DFT results

r2SCAN meta-GGA predicts that GeRuSe [Pmn21, No. 31] has a C11 of 236 GPa, a C12 of 88.6 GPa, a C13 of 38.4 GPa, a C22 of 271 GPa, a C23 of 93.3 GPa and a C33 of 316 GPa.
r2SCAN meta-GGA predicts that La6MgSn2S14 [P3, No. 143] has a C11 of 102 GPa, a C12 of 35.5 GPa, a C13 of 48.1 GPa, a C33 of 71.3 GPa, a C44 of 36.2 GPa and a C14 of -2.8 GPa.